At the PBE level, orthorhombic Pb2TiSnO6 (Pmm2) shows a calculated bandgap of 1.9 eV.
At the PBEsol level, a freestanding sheet of PtTe2 shows a calculated bandgap of 0.7 eV.
At the HSE06@PBE level, a freestanding sheet of Sn4S5Se3 (+2.4% biaxial strain in its plane) shows a calculated bandgap of 1.8 eV.
According to PBE+D3, Cs2LiSbCl6 (P4/mmm) (P4/mmm order with 67% unlike pairs) has a calculated bandgap of 1.1 eV.
At the LDA level, rhombohedral Y2Se3 (R-3m) (on the lattice of La2Se3) shows a calculated bandgap of 1.7 eV.
According to GW (G0W0 from PBE), InGa2AlP4 (Amm2) (-3% biaxial strain in the (100) plane) has a calculated bandgap of 1.5 eV.
According to rev-vdW-DF2, CuGeO2 (P4mm) (at 1 GPa) has a calculated bandgap of 0.0 eV.
According to PBE0, PbFCl-type ZrOS (-1% uniaxial strain along [110]) has a calculated bandgap of 2.2 eV.